SiC (space group P63mc), Al on Si's site at the stacking fault (4,1) on (0001), 4H polytype, Zhdanov numbers counted towards the Si face, charge -1 by r2SCAN (VASP) → Bader charge of Al at the site nearest the fault plane 2.3 e, d_min(Al–C) at the site closest to the fault plane 1.969 Å, Al off-site displacement (site nearest the fault plane) 0.00 Å, net atomic charge of Al from Bader analysis, far from the fault 2.3 e, minimum Al–C distance far from the fault plane 1.971 Å, off-site shift Δr(Al) at a site remote from the fault 0.00 Å
lutetium nickel boride LuNi4B (space group P6/mmm), r2SCAN structure by r2SCAN + spin-orbit coupling + Boltzmann transport with a constant mean free path (remark: the same calculation in r2SCAN missed its lab check; so anisotropic that a polycrystal's value can lie far from the mean) → apparent carrier concentration from the magnitude of the mean Hall coefficient at 295 K 29.1 ×10²² cm⁻³, Hall mobility μ_H at 295 K per nanometer of mean free path 0.143 cm2/V·s